Calculated properties

Calculations on K at the Ga position in beta-Ga2O3 (space group C2/m, no. 12) (octahedral Ga site, charge -2, no free-carrier scattering, 1e20 defects/cm³, averaged over directions) with HSE06 (partly with r2SCAN force constants) + T-matrix and Boltzmann transport (remark: the same calculation in r2SCAN missed its lab check on dopants that give free carriers; the defect's scattering is probably a little low) yield a phononic thermal conductivity k_ph at 200 K of 19.8 W/(m·K), a phononic thermal conductivity k_ph at 400 K of 9.96 W/(m·K) and a phononic thermal conductivity k_ph at 600 K of 6.82 W/(m·K).

Calculations on Sb on Se's site in zinc-blende ZnSe (space group F-43m) (charge -1, no free-carrier scattering, 1e20 defects/cm³) with r2SCAN + T-matrix and Boltzmann transport (remark: this method missed its lab check on dopants that give free carriers; the defect's scattering is probably a little low; the change in the bonds probably reaches beyond the atoms calculated) yield a phononic thermal conductivity k_ph at 200 K of 23.4 W/(m·K), a phononic thermal conductivity k_ph at 400 K of 11.5 W/(m·K) and a phononic thermal conductivity k_ph at 600 K of 7.33 W/(m·K).